## trigonal ordered NbWSe<sub>2.5</sub>Te<sub>1.5</sub> (P3m1)
LDA results
remark: doubtful
average DOS within approximately ±0.4 eV of the Fermi level: 0.429 states/eV per atom